Computed values

- HfSi3O8 (P2/m, #10): LDA (VWN) calculated band gap 1.60 eV
- Li2Si2O5 (Ccc2, #37), (001) biaxial strain, ε = +1%: HSE06@PBE calculated band gap 7.04 eV
- SnSi7C8 (Cm), at 6 GPa: HSE06@PBE calculated band gap 2.51 eV
- ZnSnO2 (P4mm), at 2 GPa: HSE06@PBE calculated band gap 1.83 eV
- PtAu (P4/mmm, #123), (110) biaxial strain, ε = -0.5%: PBEsol+SOC calculated band gap 0.00 eV; vs measured: unstrained Au0.5Pt0.5 (alloy): band gap = 0 eV (metallic, no gap)
- cubic SrTiO3 (Pm-3m), -1% uniaxial strain along [110]: r2SCAN+rVV10 calculated band gap 2.25 eV; vs measured: unstrained SrTiO3 (cubic perovskite, Pm-3m): band gap = 3.2 eV
- YLu3Ni4Sb4 (P-43m, #215), under 9 GPa: DFT-PBEsol calculated band gap 0.27 eV
- antiperovskite Ca3SnO, [001], [110] shear strain component = +6.75%: DFT-HSE06 calculated band gap 0.20 eV